| Formula | Case | Method | Remark | Electron barrier [eV] | Hole barrier [eV] |
|---|---|---|---|---|---|
| Si(111)/WSi₂(110) heterointerface with Sb atoms occupying Si sites | 1.95×10¹⁴ per cm² | r2SCAN | a nearly equal site gives another shift; the Fermi level reaches a band edge; an idealized interface; this method failed its lab check | 0.03 | 0.75 |
| ML α-In₂Se₃ (tetrahedral In down) supported on TiS₂ | - | r2SCAN+rVV10 with HSE06 band edges | this method failed a lab check: a barrier's change between two contacts, against spectra | 1.316 | 0.221 |
| tetragonal Pd₄Se(100) contact to tetragonal AlGaAs₂(100) [zincblende (110)] | - | r2SCAN+rVV10 with HSE06 band edges | this method failed a lab check: a barrier's change between two metals on one substrate | 1.06 | 0.69 |
| bcc Mo(110) contact to perovskite YScO₃(100) | - | r2SCAN+rVV10 with HSE06 band edges | this method failed a lab check: a barrier's change between two metals on one substrate | 1.93 | 4.37 |